crystal & space group & case & functional & remark & result \\
\hline
hcp Mg & P6_3/mmc, No. 194 & - & DFT (PBE) & - & D(E) averaged from about 0.4 eV below to about 0.4 eV above EF 0.395 states/eV per atom \\
monoclinic PtPdGeSi(010) surface & P2_1/m, No. 11 & film thickness 5.4 Å & DFT (r2SCAN) & - & vacuum work function 4.72 eV \\
tetragonal TaC & I4/mmm, No. 139 & neutral Ta vacancy, 32-atom supercell at -1.6% equibiaxial strain parallel to (001), C-rich growth conditions & SevenNet-0 (machine-learned potential) & - & E_f 1.64 eV \\
β-V2O5 & P21/m & - & DFT (r2SCAN) & - & mh* (harmonic average over directions) 2.799 m0 \\
orthorhombic TaMo2(100) surface & Fmmm, No. 69 & film thickness 4.8 Å & DFT (r2SCAN) & - & average nearest-neighbour interatomic distance 2.525 Å; extent of the slab's atomic coordinates along the surface normal 2.983 Å; separation of the closest pair of atoms 2.464 Å \\
trigonal ordered In0.5Ga0.5P0.5As0.5(11-20) surface & P3m1, No. 156 & film thickness 8.3 Å & DFT (PBE) & - & average nearest-neighbour interatomic distance 2.437 Å; extent of the slab's atomic coordinates along the surface normal 6.692 Å; separation of the closest pair of atoms 2.325 Å \\
trigonal ordered AlTe0.25Se0.5S0.25 & P3m1, No. 156 & P dopant on a Se site (site 2 of 2), substituted fraction x = 1/8 & PBE+D3(BJ) & - & substitutional energy 1.55 eV \\
rhombohedral ordered In0.5Al0.5As & R3m, No. 160 & - & DFT (PBEsol) & - & calculated largest gap near EF 0.531 eV; calculated HOMO-LUMO gap 0.531 eV \\
monoclinic HfO2 & P21/c & N substituting for O (4-fold site), 6.25% N & DFT (PBE) & - & total spin moment per cell 1 Bohr magnetons; max. atomic spin moment ms 0.534 Bohr magnetons \\
wurtzite MgSe(10-10) surface & - & film thickness 3.7 Å & HSE06@PBE & - & electron affinity 2.78 eV \\
rock-salt TiN & Fm-3m & (110) surface, 10.4 Å film & DFT (PBEsol) & - & D(E) averaged from about 0.2 eV below to about 0.2 eV above EF 0.453 states/eV per atom \\
hexagonal MoP(11-20) surface & - & film thickness 8.0 Å & DFT (PBE) & doubtful: it includes the strain energy of another functional's geometry & surface energy per unit area 2.41 J/m² \\